CoFeB2(210) surface (space group #11) / r²SCAN / γ_surf: 2.13 J m-2
Co2Al9(001)/Au(100) / r2SCAN+rVV10 / work of interfacial separation: 3.11 J m-2 / shortest distance across the interface: 2.49 Å / contact potential difference V_CPD: -0.993 eV
Bi4Se3(0001) contact on SnO2(101) / r2SCAN+rVV10 with HSE06 band edges (remark: this method failed a lab check: a barrier's change between two metals on one substrate) / Schottky barrier height for electrons: -0.0400 eV / Schottky barrier height for holes: 2.89 eV
Be3Au on an amorphous HfO2 substrate / r²SCAN (remark: a learned potential made the glass) / vacuum WF of the gate electrode with the dielectric removed: 4.10 eV / unrelaxed work of separation: 3.01 J m-2